Simulation summary

Within r²SCAN, C8H32B6CrO2 (P2_1/c, monoclinic) (at a pressure of 4.5 GPa) (remark: not the ground state; doubtful: the run may have ended in a false, metastable or unconverged electronic or spin state) is found to have a hole mass (harmonic mean over directions) of 7.899 m_e and a largest spin moment on one atom of 1.975 μB.
Within LDA, NiPS3 (C2/m) (+1% uniaxial strain along [100]) (remark: doubtful: the gap is so narrow that the bands may be inverted) is found to have a hole mass (harmonic mean over directions) of 0.688 m_e.